Calculated properties

## Na2InSbI6 in R3
r²SCAN results
remark: doubtful
electron effective mass m*: 0.71 m_e

## KLuRuH6 in F-43m
r²SCAN results
electron effective mass m*: 0.71 m_e

## Ga4BAs3Sb2 in Cm
PBEsol results
remark: doubtful: the gap is so narrow that the bands may be inverted
electron effective mass m*: 0.19 m_e

## MgPbP2O8 in C2/m
r²SCAN results
electron effective mass m*: 0.73 m_e

## NaBeN in P63/mmc
AK13 results
electron effective mass m*: 0.42 m_e

## NbRhPb in F-43m
MVS results
electron effective mass m*: 0.20 m_e

## In2Si2S3O3 in P1
r²SCAN results
electron effective mass m*: 0.53 m_e

## In2Ga3AlP6 in P-4m2
LDA results
electron effective mass m*: 0.10 m_e